Simulation summary

gas-phase metathesis reaction Al(N(CH₃)₂)3 + Si₂H₆ ⟶ AlH(N(CH₃)₂)2 + CH₃N(CH₃)SiH₂SiH₃; transition-state theory with Eckart tunneling on PW6B95-D3(BJ)//ωB97X-D3(BJ) (remark: not checked against measurements); log10 of the high-pressure-limit rate constant (cm³ molecule⁻¹ s⁻¹) at 100 °C: -16.8; log10 of the high-pressure-limit rate constant (cm³ molecule⁻¹ s⁻¹) at 200 °C: -16.5; log10 of the high-pressure-limit rate constant (cm³ molecule⁻¹ s⁻¹) at 300 °C: -16.2; log10 of the high-pressure-limit rate constant (cm³ molecule⁻¹ s⁻¹) at 400 °C: -16.0
amorphous InGaZnO_x (In/Ga/Zn molar ratio 2/1/1), O atom (neighbours Ga at 1.83 Å (which has 4 O), Zn at 2.05 Å (4 O), In at 2.10 Å (6 O), Ga at 2.25 Å (5 O)), quenched, defect-free, sample ID 6, 1 eV broadening applied, energy calibrant: measured ZnO peak; r2SCAN with half a core hole (remark: not checked against measurements; a learned potential made the glass); O K-edge absorption cross section at the 1st of 2 peaks: 1.08 Mb; maximum cross-section σ_max of O K-edge absorption peak 2 of 2: 1.25 Mb
fluorosilicate glass (SiOF) with 7% F (modelled as Si36F8O68), reaction Si-F + H2S → Si-SH + HF of one molecule with one Si-F bond, at one 1.58 Å bond picked as typical, with the attacked Si bonded to F at 1.58, O at 1.60, O at 1.60 and O at 1.62 Å, and the leaving F to 1 Si; r2SCAN+rVV10 (remark: the glass is a bond-switching model); calculated Γ-point band gap of the cell before the molecule is introduced: 6.45 eV; calculated reactant-state energy gap of the cell at the Gamma point (molecule alongside): 4.36 eV; calculated Eg (Γ point, TS): 5.86 eV; calculated HOMO–LUMO gap of the product cell at Γ: 5.02 eV
ferroelectric o-phase (Pca21) Hf₀.₅Zr₀.₅O₂ (111) layer between two grounded Ru (0001) contacts, 6 cation planes thick, ordered alloy, hcp Ru strained to fit the film, abrupt single-domain model, polarization counted from cubic fluorite, with Zr in place of all the outermost cations at its top interface; RPBE on r2SCAN+rVV10 geometries (remark: not checked against measurements; such voltages were far off in lab checks, mostly with the wrong sign); (φn^top − φn^bottom)/e at zero displacement field: 0.04 V
AbA-CaC-AcA-stacked MoSe₂/WSe₂/WSe₂ heterotrilayer (bottom layer first), anion positions in capital letters, lowest plane first, strained to remove the lattice mismatch; rev-vdW-DF2 (remark: not checked against measurements; sensitive to the choice of valence shells); binding energy per interface between layers: 22.76 meV Å⁻²
bare Ge(100), with buckled dimers (p(2×2)), reaction N2H4 → NHNH2* + H* (dissociative adsorption), 1.28 nm² cell; RPBE//r2SCAN+rVV10 (remark: not checked against measurements); reactant adsorption energy (negative if bound): -0.63 eV; energy of reaction, from isolated reactants to product: -0.16 eV; reaction energy relative to the separated reactants, product at the best site found: -0.43 eV
third transition state of the Si-Ge bond rupture mechanism in the wet etching of SiGe by aqueous OH⁻ (cluster model Si(OH)₂F-GeH₃), 3 further explicit waters, etchant at 1 mol/L, associative path; at this point: H transfer; B3LYP-D4/C-PCM; r(Si–Ge_leaving): 4.104 Å; imaginary-mode frequency νi (magnitude): 1365 cm-1
a layer of atomic O on the Pd(111) surface, 15.1 O atoms/nm²; BEEF-vdW on rescaled rev-vdW-DF2 geometries (remark: the same calculation in rev-vdW-DF2 missed its lab check on pure metals; metastable, as a structure with a displaced host atom lies over 1 eV lower); mean adsorption energy per O atom, O taken from gaseous H₂O minus H₂, negative if exothermic: 2.21 eV